Calculated properties

## AlN (aluminium nitride) in No. 186, ordered substitutional alloy with Ga occupying 1/2 of the Al sites, wurtzite-type, uncharged AlGaN₂ cell with P3m1 symmetry, Ga ordered into full (0001) monolayers, shear plane (10-10), shear direction [-12-10], stress-free in all other components
r²SCAN results
d(Al–N) of the most stretched bond at shear strain γ = 17.5%: 1.946 angstrom
d(Al–N) of the most stretched bond at shear strain γ = 21%: 1.953 angstrom
d(Al–N) of the most stretched bond at shear strain γ = 24.5%: 1.960 angstrom
d(Al–N) of the most stretched bond at shear strain γ = 28%: 1.965 angstrom
d(Al–N) of the most stretched bond at shear strain γ = 31.5%: 1.967 angstrom